## hydroxylated monoclinic HfO2(001), with 7.6 bridging OH per nm², after adding 7.6 HF per nm², one impact of a neutral 50 eV Ar atom, incident along the normal, aimed at a point 0.1 Å from the highest Hf atom, on a line that passes 0.70 Å from F at the top and 1.99 Å from H at the top, slab at 0 K
r2SCAN molecular dynamics results
remark: not checked against measurements; the total energy wasn't well conserved; one trajectory, not a mean
rotational and vibrational kinetic energy of the H2O ejected from the front (as it comes clear, the higher of its 2 distinct values): 0.48 eV
energy along the normal that the H2O ejected from the front lacks to escape: 0.07 eV
lateral kinetic energy of the H2O ejected from the front (as it comes clear): 0.03 eV

## Si-site vacancy close to the interface of a HfO2/SiO2 bilayer on Si(001), site coordinated to 4 Si in the Si layer, 4.4 Å below its upper (001) interface with SiO2 (interface 1)
HSE06 results
remark: one site in one model; the defect moves or rebonds away from this site
net spin moment (charge state -2): 0.00 μB
shortest distance across the vacancy, Si-Si (charge state -2): 2.43 Å

## amorphous oxide of Ga and Zn in the atomic ratio 5:1, O atom (bonded to 2 Ga and 2 Zn at 1.88 to 2.09 Å), melt-quench model no. 3, without defects
r2SCAN with semicore states results
remark: such values missed their lab check; a learned potential made the glass
quadrupole coupling C_Q of ¹⁷O: 2.01 MHz

## non-crystalline In–Ga–Zn oxide with [In]:[Ga]:[Zn] = 2:1:3, Ga atom (bonded to 4 O at 1.78 to 1.92 Å), melt-quench model no. 7, without defects
r2SCAN with semicore states results
remark: such values missed their lab check; a learned potential made the glass
quadrupole coupling C_Q of ⁷¹Ga: 20.2 MHz

## the product complex of the gas-phase protolysis W((CH3)3CN)2(N(CH3)2)2 + HI → W((CH3)3CN)2(N(CH3)2)I + HN(CH3)2, singlet
PBE0-D3(BJ)//ωB97X-D3(BJ) results
remark: not checked against measurements
enthalpy at 298 K relative to the separated reactants: -132.2 kJ/mol

## Hf at the Cu(111)/α-Al2O3(0001) coincidence interface with Al-terminated α-Al2O3, one solute atom per 0.72 nm², with Al2O3 strained -4.2% and -4.2% to fit a 13:4 surface-cell match at 13.9° rotation
PBEsol results
remark: the same calculation in r2SCAN missed its lab check; an idealized interface, with no sites tried inside the Al2O3; the cell's two interfaces act on each other across the thin layer; the fracture surfaces are metastable
Rice-Wang change in the work of separation per solute atom (negative if embrittling) (solute on the Cu fracture surface): 1.31 eV

## Ge-doped AlP (F-43m, 7.6×10²⁰ cm⁻³, 3.12% of Al sites substituted), periodic dopants in the neutral charge state, lattice vectors of the r2SCAN-relaxed undoped host, spin-orbit effects omitted
TASK on r2SCAN geometries results
remark: not checked against measurements; one dopant per cell can't show mixed charge states; dopant states pin the Fermi level, so the carrier count is an estimate
number of free electrons per dopant: 0.17

## monoclinic (P21/c) ZrO2 with La on 12.5% of the cation sites and Mo on 6.25% of the cation sites, stress-free, one quasi-random Zr26La4Mo2O64 cell
LDA results
remark: not checked against measurements; the monoclinic phase is strongly distorted
energy relative to the polar Pca21 phase: -12.1 meV per formula unit

## clean cation-polar (A) GaAs(111)-2×2 surface, neutral Mg atom on Ga's site, in-plane supercell area 1.66 nm²
r2SCAN+rVV10 results
remark: this method missed its lab check; a carrier lies partly on the slab's underside
segregation energy from the fifth atomic layer to the top atomic layer (negative if favourable): -0.29 eV
segregation energy from the fifth atomic layer to the third atomic layer (negative if favourable): -0.19 eV

## ZnSe (F-43m) with P on 1.56% of the Se sites (3.4×10²⁰ cm⁻³), periodic array of neutral dopants, at the undoped r2SCAN lattice, no spin-orbit coupling
r2SCAN results
remark: not checked against measurements
Fermi level below the valence band edge (undoped host with as many holes in jellium): 0.091 eV

## amorphous In-Ga-Zn oxide (In:Ga:Zn = 3:1:2), O atom (bonded to 2 In and 2 Zn; 3.78 Å from the defect) at interstitial H (charge -1; as a hydroxyl; nearest metals Zn at 2.4 Å, Zn at 2.5 Å, Ga at 2.9 Å, Ga at 3.2 Å and In at 3.3 Å)
r2SCAN results
remark: such values missed their lab check; a learned potential made the glass; it may ionize in a larger cell; metals trap two of the electrons, and in HSE06 such forms are almost never as stable as charge +1; includes a lasting rearrangement of the glass
quadrupole coupling C_Q of ¹⁷O: -1.68 MHz
field-gradient asymmetry η: 0.78

## non-crystalline In–Ga–Zn oxide with [In]:[Ga]:[Zn] = 2:3:1, O atom (bonded to 3 In; 2.91 Å from the defect) at interstitial H (charge +1; as a hydroxyl; nearest metals Ga at 2.5 Å, In at 2.7 Å, In at 2.9 Å, Zn at 3.1 Å and Ga at 3.1 Å)
r2SCAN results
remark: such values missed their lab check; a learned potential made the glass
quadrupole coupling C_Q of ¹⁷O: 4.75 MHz
field-gradient asymmetry η: 0.36

## Pd in place of one Si atom 0.4 Å below the Si-terminated TaSi2(10-12) surface
RPBE on rescaled rev-vdW-DF2 geometries results
remark: the same calculation in rev-vdW-DF2 missed its lab check on pure metals
substitution energy (Pd taken from solid Pd, Si returned to solid Si): 0.39 eV
segregation energy (from the like site 4.2 Å deep, negative if this site is favored): -0.80 eV

## protolysis reaction Ti(CH3)Cl3(g) + (CH3)3CNH2(g) → Ti((CH3)3CNH)(CH3)Cl2(g) + HCl(g)
transition-state theory with Eckart tunneling on PW6B95-D3(BJ)//ωB97X-D3(BJ) results
remark: the same calculation in ωB97M-V missed its lab check on rates
log10 of the rate constant in cm³ molecule⁻¹ s⁻¹ (100 °C, high-pressure limit): -23.1
log10 of the rate constant in cm³ molecule⁻¹ s⁻¹ (200 °C, high-pressure limit): -21.5
log10 of the rate constant in cm³ molecule⁻¹ s⁻¹ (300 °C, high-pressure limit): -20.4
log10 of the rate constant in cm³ molecule⁻¹ s⁻¹ (400 °C, high-pressure limit): -19.6

## alpha-quartz SiO2 [P3221], C on Si's site next to interstitial H, net spin 0 μB at charge +1 and 1 μB at charge 0, in a metastable form at charge +1
HISS results
remark: it has rearranged away from the named sites; one charge is never the lowest (negative U); such values missed their lab check
relaxation energy (charge +1, from the geometry of charge 0): 2.88 eV
relaxation energy (charge 0, from the geometry of charge +1): 2.14 eV

## Sn substituting for In, with F added, near the a-HfO2/a-In2O3 interface, d_int = 0.3 Å (in a-In2O3, from interface #1)
HSE06 results
remark: one site in one model; its depth differs with its charge; not checked against measurements
binding energy (positive if bound) relative to interstitial F 5.8 Å into the amorphous In2O3 (Fermi level at the CBM of amorphous In2O3): 0.07 eV

## hexagonal 4H-SiC(0001) with one OH per top-layer Si, ordered monolayer of the aminosilane C16H34F3NSi (O-H* + R-SiMe2(NMe2) → O-SiMe2R* + HNMe2, R = 12,12,12-trifluorododecyl), grafting density 2.04 molecules/nm², 1 per simulation cell
rev-vdW-DF2 results
remark: this kind of calculation missed its lab check; on the hexagonally stacked one of this polytype's two terraces; such tilts were far too large; the reference surface relaxed to a lower form
tilt of the tails from the surface normal: 66 degrees

## NbAl3 [#139], Si-on-Nb substitution (SiNb), chemical potentials bounded by the elemental phases or spontaneous vacancy formation, competing compounds not considered
optB86b-vdW on r2SCAN geometries results
remark: not checked against measurements
solution energy (Nb-rich, Si from bulk Si): 3.82 eV
solution energy (Al-rich, Si from bulk Si): 2.14 eV

## β-Si3N4(0001) with 6.0 NH2 and 6.0 NH per nm², reaction N-SiH2(NEt2)* + NH2 → N-SiH2(NH2)* + NEt2 (ligand's substitution by a radical; following N-H* + SiH2(NEt2)2 → N-SiH2(NEt2)* + HNEt2; the grafted Si is bonded to one NH of the surface), 1.50 nm² cell
HSE06-D3(BJ)//r2SCAN+rVV10 results
remark: not checked against measurements; the surface has already gained unpaired spins
adsorption energy before reaction (negative if bound): -0.42 eV

## hydroxylated (0001) surface of α-Al2O3 with a bridging OH density of 15.3 nm⁻², Cl atom (in Cl4W; bonded to W; accepting 2 H bonds from O; one of 4 alike) of the adsorbed product of the step O-H* + WCl5 → O-WCl4* + HCl, at a coverage of 0.73/nm²
r2SCAN on r2SCAN+rVV10 geometries results
remark: the product may have lower forms
Bader charge of Cl (ground state): -0.56 e
Bader charge of Cl (with the core hole, counting its charge): 0.07 e
adsorbate's gain of Bader electrons with the core hole (which overstates the charge transfer): 0.17
range of the initial-state Cl 2p3/2 shifts over the like atoms (highest less lowest): 0.19 eV

## amorphous Ga2O3, O atom (bonded to 3 Ga; 3.15 Å from the defect) at interstitial H (charge +1; as a hydroxyl; nearest metals Ga at 2.4 Å, Ga at 2.5 Å, Ga at 3.0 Å, Ga at 3.1 Å and Ga at 3.2 Å)
r2SCAN results
remark: not checked against measurements; a learned potential made the glass; without the cell's charged background, about 0.2 eV higher per unit of positive charge; with the core hole its sign may differ
initial-state O 1s binding-energy shift (relative to its element's mean in the defect-free film): -0.15 eV
initial-state O 1s binding-energy shift (relative to the same atom without the defect): 0.07 eV

## TiN(001)/a-Al2O3/TiN(001) stack with 5.2 extra O atoms per nm², Ti atom (bonded to 5 N at 1.94 to 2.14 Å and 1 O at 2.17 Å; bonded to the added O; 2.2 Å into the electrode from the electrode's other outer plane) at O on N's site (4.3 Å into the electrode from the electrode's outer plane) in a stack
r2SCAN ΔSCF results
remark: atoms' shifts narrowly missed their lab check; one small model of the interface; the stack has a lower, rebuilt form
core-level Ti 2p3/2 binding energy (from the Fermi level, calibrated to one measured line): 455.32 eV
core-level Ti 2p binding-energy shift (relative to the mean line inside the electrode without the defect): 0.29 eV

## Ti2AlN [#194], vacancy-mediated migration of La, occupying the Al lattice site, associated with a missing Al atom
RPBE on r2SCAN geometries results
remark: the same calculation in r2SCAN missed its lab check; diffusion in real samples may be far faster
activation energy of diffusion with equilibrium vacancies (against bulk Al): 3.03 eV

## rutile TiO2, Os-on-Ti substitution (OsTi), total spin moment of 2 μB in the 0 charge state and 1 μB in the -1 charge state
HSE06 results
remark: depends on the cell's size; the host also self-traps holes; such energies were too low in their lab check
vertical emission energy if radiative (hole capture at charge -1): 2.09 eV
vertical photoionization energy (hole release from charge 0): 3.38 eV

## non-crystalline In–Ga–Zn oxide with [In]:[Ga]:[Zn] = 10:1:1, hydroxyl's O at interstitial H (charge +1)
LAK ΔSCF on r2SCAN geometries results
remark: a learned potential made the glass; without the cell's charged background, about 0.2 eV higher per unit of positive charge; some sites aren't minima in HSE06; some sites include a lasting rearrangement of the glass
core-level O 1s binding-energy shift (relative to its element's mean in the defect-free film, mean over 28 sites): 1.69 eV
core-level O 1s binding-energy shift (relative to its element's mean in the defect-free film, lowest of 28 sites): 0.88 eV
core-level O 1s binding-energy shift (relative to its element's mean in the defect-free film, highest of 28 sites): 2.48 eV
core-level O 1s binding-energy shift (relative to its element's mean in the defect-free film, mean over the 6 sites where it's bonded to 2 In): 1.61 eV
core-level O 1s binding-energy shift (relative to its element's mean in the defect-free film, mean over the 7 sites where it's bonded to 2 In and 1 Zn): 1.74 eV
core-level O 1s binding-energy shift (relative to its element's mean in the defect-free film, mean over the 13 sites where it's bonded to 3 In): 1.75 eV

## HCl* → Cl* + H* on CoAl(110) (Al/Co-terminated) with 7.7 Cl/nm² preadsorbed, slab cell with a surface area of 0.91 nm²
RPBE//rev-vdW-DF2 results
remark: the saddle is mainly another motion than the bond's breaking; the reactant is unbound in this method, so this means little
activation barrier from the adsorbed reactant: 0.59 eV

## hydrogen interstitial (H_i) in amorphous In-Hf oxide with In:Hf = 5:1, 155-atom supercell, sample 1
HSE06 results
remark: a learned potential made the glass; the activation energy is too high, to judge by measurements on In-Ga-Zn oxides
long-range migration barrier from the deepest site (charge +1): 1.44 eV

## P substituting for Si at the coincidence interface of C54 TiSi2(001) with Ti-terminated TiN(111), one solute atom per 1.38 nm², matched at 7:19 surface cells, rotated by 4.2°, TiN strained by -3.1% and -3.6%, with a the shortest axis and c the longest
r2SCAN results
remark: not checked against measurements; an idealized interface, with no sites tried inside the TiN; may not be fully relaxed; the host has moments that may be an artifact; the interface was relaxed in a higher electronic state; the conductor would break within itself first
free-surface segregation energy from a substitutional site in bulk TiSi2 (negative if bound) (solute on the TiN fracture surface): -1.13 eV

## monoclinic ZrO2 [P21/c], C on O's site next to Sc on Zr's site, charge 0, spin 1/2, on the O site with 3 Zr at a mean 2.09 Å, about C1 symmetry, nucleus: C with 1 O at 1.41 Å, 3 Zr at 2.22 to 2.81 Å and 1 Sc at 2.30 Å, part of the defect and with the most spin
HSE06 results
remark: this charge is never the stable one
principal ¹³C hyperfine value (smallest in size): 10.6 MHz
principal ¹³C hyperfine value (middle in size): 19.3 MHz
principal ¹³C hyperfine value (largest in size): 191 MHz
core-polarization part of the isotropic ¹³C hyperfine coupling: -67.8 MHz

## hexacoordinate site on the (01-12) face of GaF3, top Ga atom (originally bonded to 6 F) carrying 1 HCOO (the surface has 1 F fewer), 2.01 nm² slab cell
r2SCAN+rVV10 results
remark: a state may be metastable
Bader charge of the Ga atom: 2.22 e
total Bader charge of the ligands: -0.62 e
outward displacement of the Ga atom: -0.10 Å
length of the Ga atom's shortest bond to the surface: 1.88 Å
number of the Ga atom's remaining bonds to the surface: 5

## first-order saddle point on the gas-phase protolysis pathway from B(CH3)2(OH) + H2O to B(CH3)(OH)2 + CH4, reaction path with spin multiplicity 1
ωB97X-D3(BJ) results
magnitude of the imaginary frequency: 1397 cm-1
B-H distance (additional bond between the two reactants): 1.46 Å
B-H Mayer bond order (additional bond between the two reactants): 0.18
total Hirshfeld charge on the first reactant's atoms: -0.08 e

## gas-phase oxidative addition Ir(EtCp)(CO) + H2O → IrH(EtCp)(OH)(CO)
ωB97X-D3(BJ) results
activation entropy at 298 K and 1 bar (from separated reactants, singlet path): -171.7 J/(mol K)
zero-point contribution to the activation enthalpy (from separated reactants, singlet path): 0.5 kJ/mol